crystal	symmetry	case	method	remark	E_form [eV]	measured
Cd5SeTe4	Cm	neutral Te vacancy (site 3 of 4), 30-atom cell, from the pure elements	DFT (r2SCAN)	-	2.89	-
orthorhombic tridymite (SiO2)	C2221	neutral vacant silicon site, 36-atom cell, O-rich	MACE-MPA-0 (machine-learned potential)	-	6.84	-
Ba2ZrTiO6	P4mm	neutral O vacancy (next to 2 Zr), 40-atom cell, from the pure elements	DFT (LDA)	-	7.04	-
Ti2Ta2C3	R3m	neutral C vacancy (site 2 of 3), 28-atom cell, from the pure elements	DFT (PBEsol)	-	1.67	-
SiP	-	neutral P vacancy (site 2 of 3) in a sheet, 36-atom cell, Si-rich	DFT (LDA)	doubtful: it includes the strain energy of another functional's geometry	2.21	-
In3GaO6	R3	neutral vacant indium site (site 2 of 3), 40-atom cell, from the pure elements	SevenNet-0 (machine-learned potential)	-	7.84	-
hexagonal La2O3	P-3m1	neutral O vacancy (4-fold site), 30-atom cell, O-rich	DFT (PBEsol)	-	6.67	-
InAl4P3As2	Cm	neutral vacant phosphorus site (next to 3 Al and 1 In), 30-atom cell, from the pure elements	MACE-MPA-0 (machine-learned potential)	-	2.97	-
CaCuP	P63/mmc	neutral phosphorus self-interstitial, 24-atom cell, from the pure elements	DFT (LDA)	doubtful: it includes the strain energy of another functional's geometry	1.42	-
KSnP	P63mc	neutral P vacancy, 24-atom cell, from the pure elements	DFT (PBEsol)	doubtful	1.69	-
L11 PtCu	R-3m	neutral Cu-on-Pt antisite, 32-atom cell, Cu-rich	DFT (PBEsol)	-	-0.03	-
HfTaS2Se2	Pm	neutral vacant sulfur site (next to 1 Hf and 2 Ta), 24-atom cell, from the pure elements	PBE+D3(BJ)	-	3.24	-
Bi2Al4O9	Pbam	neutral O vacancy (site 2 of 4), 30-atom cell, from the pure elements	DFT (LDA)	doubtful: it includes the strain energy of another functional's geometry	7.16	-
MgZn3O4	Cm	neutral vacant magnesium site (site 1 of 2), 32-atom cell, from the pure elements	DFT (r2SCAN)	doubtful: it includes the strain energy of another functional's geometry	8.61	-
SnSi5C6	P3m1	neutral antisite silicon on the tin sublattice, 48-atom cell, from the pure elements	vdW-DF	doubtful: it includes the strain energy of another functional's geometry	-4.33	-
BiSbSTe2	-	neutral antisite antimony on the tellurium sublattice (next to 1 Bi and 2 Sb) in a sheet, 20-atom cell, from the pure elements	optB86b-vdW	doubtful: it includes the strain energy of another functional's geometry	1.21	-
W3MoN4	Cm	neutral vacant tungsten site (site 3 of 3), 24-atom cell, from the pure elements	PET-MAD-S 1.6 (machine-learned potential)	-	-2.47	-
NaBiS2	R-3m	neutral antisite sulfur on the bismuth sublattice, 28-atom cell, from the pure elements	DFT (r2SCAN)	doubtful: it includes the strain energy of another functional's geometry	2.86	-
wurtzite ZnS	P63mc	neutral vacant sulfur site, 36-atom cell, Zn-rich	DFT (PBE)	-	1.96	-
Sn2Ge3Si3	Pm	neutral vacant germanium site (next to 2 Ge and 2 Si), 32-atom cell, from the pure elements	LAK	doubtful: it includes the strain energy of another functional's geometry	1.20	-
Rb2PdAgF6	I4/mmm	neutral F vacancy, 30-atom cell, from the pure elements	rev-vdW-DF2	doubtful: it includes the strain energy of another functional's geometry	2.80	-
K2PtBr4	P4/mmm	neutral vacant platinum site, under +2.4% of biaxial strain in the (001) plane (on the ordered crystal's own axes), 28-atom cell, from the pure elements	AM05	doubtful: it includes the strain energy of another functional's geometry	1.75	-
Si3CGe2	P3m1	neutral vacant germanium site (site 1 of 2), 24-atom cell, from the pure elements	MACE-MPA-0 (machine-learned potential)	-	0.67	-
t-Te	-	neutral monovacancy, 27-atom cell, from the pure elements	PBE+D3	doubtful: it includes the strain energy of another functional's geometry	0.52	Te (P3121): vacancy formation energy = 0.8 eV (single crystal, approximate, from quenched-in acceptor concentration attributed to vacancies, quenching)
Ge3N4	I-43d	neutral vacant germanium site, 28-atom cell, Ge-rich	DFT (PBE)	doubtful: it includes the strain energy of another functional's geometry	7.06	-
RuPt	P-6m2	neutral vacant platinum site, 36-atom cell, Pt-rich	PET-MAD-S 1.6 (machine-learned potential)	-	0.96	-
InGa3TeSe3	P3m1	neutral Ga vacancy (next to 1 Ga and 3 Se), under -0.75% of biaxial strain in the (0001) plane (on the ordered crystal's own axes), 32-atom cell, from the pure elements	DFT (PBE)	doubtful: it includes the strain energy of another functional's geometry	1.13	-
spinel ZnIn2O4	Fd-3m	neutral fluorine interstitial, 28-atom cell, from the pure elements	DFT (PBEsol)	-	0.56	-
Cs2CoNiCl6	P-3m1	neutral Cl vacancy, 30-atom cell, from the pure elements	MACE-MPA-0 (machine-learned potential)	-	1.69	-
IrCu2Al3	Cmmm	neutral vacant iridium site, 24-atom cell, from the pure elements	rSCAN	doubtful: it includes the strain energy of another functional's geometry	1.79	-
TiSi3O8	C2/m	neutral O vacancy (site 3 of 3), 36-atom cell, from the pure elements	SevenNet-0 (machine-learned potential)	-	5.24	-
Ge2Si5	C2/m	neutral vacant germanium site (next to 1 Ge and 3 Si), 42-atom cell, Si-rich	SevenNet-0 (machine-learned potential)	-	2.13	-